First-principles data

orthorhombic cobalt diselenide
functional: r2SCAN meta-GGA
ΔEf: -0.3 eV per atom
measured: CoSe2 (Pa-3): formation enthalpy -92.5 kJ/mol (298.15 K, from cell measurements at 343 to 431 K, electrochemical cell)

SnTi4C2S (space group P-6m2, No. 187)
functional: r2SCAN meta-GGA
shear modulus: 110 GPa
E: 269 GPa

ThTeCl2 (space group C2/m)
functional: r2SCAN+rVV10
ρ: 5.81 g/cm^3
atomization energy per atom: 4.96 eV per atom

Tl3SmLi4 (space group Cc, No. 9)
functional: r2SCAN meta-GGA
average volume per atom: 21 Å^3/atom

Pd2CsP2 (space group Cmcm, No. 63)
functional: r2SCAN+rVV10
total magnetic moment per atom: 0.0 μ_B/atom

AgIrF6 (space group P-1)
functional: r2SCAN meta-GGA
remark: the magnetic order is undecided
maximum local magnetic moment: 0.81 μB
μ_0M_s: 0.20 T
spin polarization ratio at the Fermi energy (absolute value): 100 %
energy advantage of parallel spin alignment over the best alternative arrangement: 3.2 meV per magnetic atom

MoMn3O6 (space group R3, No. 146)
functional: r2SCAN+U
calculated direct band gap: 1.18 eV

potassium bisulfate (space group Pna2_1, No. 33)
functional: r2SCAN meta-GGA
calculated band gap: 6.6 eV